{"compound": "AlMe2(OiPr) adsorbed on Si0.5Ge0.5(100), with OH on each dimer's Si and H on its Ge, on alternate sides of the row", "system": "coverage 0.82 per nm², reacted: AlC5H14O2 (with OH from the surface, on Si)", "method": "RPBE-D3//r²SCAN+rVV10", "remark": "not checked against measurements; one random arrangement of the alloy; counts from the monomer, though the vapour can be largely dimers; other products may be lower", "reactive adsorption energy from the gas (negative if exothermic) [eV]": -1.22}
{"compound": "HBr adsorbed at the bare (110) facet of NiAl", "system": "coverage 1.08 per nm², reacted: split into Br (on Al and Ni) and H (on Ni), 1 Br-H bond opened", "method": "r²SCAN+rVV10", "remark": "this method missed its lab check; other products may be lower", "reactive adsorption energy from the gas (negative if exothermic) [eV]": -1.84}
{"compound": "CF2 adsorbed on the fluorinated wurtzite ZnO(10-10) surface with a surface F density of 11.9 nm⁻²", "system": "coverage 0.75 per nm², reacted: split into CF (on O and Zn) and F (on Zn), 1 C-F bond opened", "method": "rev-vdW-DF2//r²SCAN+rVV10", "remark": "not checked against measurements; the surface is metastable, as it has a lower form; other products may be lower", "reactive adsorption energy from the gas (negative if exothermic) [eV]": -1.95}
{"compound": "SiHCl3 on clean monoclinic ZrO2(-111)", "system": "coverage 0.75 per nm², reacted: split into SiHCl2 (on O and Zr) and Cl (on Zr), 1 Si-Cl bond opened", "method": "rev-vdW-DF2//r²SCAN+rVV10", "remark": "not checked against measurements; other products may be lower", "reactive adsorption energy from the gas (negative if exothermic) [eV]": -2.49}